{"compound": "Mo6CrNb", "space_group": "P4/mmm, tetragonal", "method": "PET-OMat-S (machine-learned potential)", "ΔE_f [eV/atom]": 0.01}
{"compound": "Zr6TaSc", "space_group": "P-6m2, hexagonal", "method": "DFT-r2SCAN", "ΔE_f [eV/atom]": 0.06}
{"compound": "PbFeTi", "space_group": "Cmcm, orthorhombic", "method": "DFT-r2SCAN", "remark": "doubtful: it includes the strain energy of another functional's geometry", "ΔE_f [eV/atom]": 0.20}
{"compound": "Ga3Al3Mg2Fe", "space_group": "P-62m, hexagonal", "method": "MACE-MPA-0 (machine-learned potential)", "ΔE_f [eV/atom]": -0.05}
{"compound": "WCo4Cu", "space_group": "F-43m", "method": "DFT (LDA)", "remark": "doubtful: it includes the strain energy of another functional's geometry", "ΔE_f [eV/atom]": 0.04}
{"compound": "SnHfS2Te2", "space_group": "P-3m1, trigonal", "method": "HSE06+D3(BJ)", "remark": "doubtful: it includes the strain energy of another functional's geometry", "ΔE_f [eV/atom]": -0.75}
{"compound": "ULi2S3", "space_group": "C2/m, monoclinic", "method": "DFT-PBEsol", "ΔE_f [eV/atom]": -1.38}
{"compound": "AuLaTe2", "space_group": "Pnnm, orthorhombic", "method": "DFT-HSE06", "ΔE_f [eV/atom]": -1.16}
{"compound": "Sc4AuCu2Zn", "space_group": "R-3m", "method": "rMS-RPBEl", "remark": "doubtful: it includes the strain energy of another functional's geometry", "ΔE_f [eV/atom]": -0.47}
{"compound": "TiMoNiAl5", "space_group": "P2", "method": "DFT-r2SCAN", "ΔE_f [eV/atom]": -0.36}
{"compound": "RuRhCo6", "space_group": "Pmm2", "method": "MACE-MPA-0 (machine-learned potential)", "ΔE_f [eV/atom]": 0.09}
{"compound": "ordered Cs0.5Rb0.5CaP", "space_group": "P4mm, tetragonal", "method": "PET-OMat-S (machine-learned potential)", "ΔE_f [eV/atom]": -0.80}
{"compound": "Au5FCl4", "space_group": "I4/mmm, tetragonal", "method": "SevenNet-l3i5+D3(BJ) (machine-learned potential)", "ΔE_f [eV/atom]": 0.06}
{"compound": "AlGa3Sn4O14", "space_group": "P1", "method": "DFT-r2SCAN", "remark": "doubtful: it includes the strain energy of another functional's geometry", "ΔE_f [eV/atom]": -1.98}
{"compound": "CsKLaBiTe4", "space_group": "P2/m", "method": "PET-OMat-S+D3(BJ) (machine-learned potential)", "ΔE_f [eV/atom]": -1.02}
{"compound": "CsMoSO6", "space_group": "P312", "method": "DFT (LDA)", "remark": "doubtful: it includes the strain energy of another functional's geometry", "ΔE_f [eV/atom]": -1.85}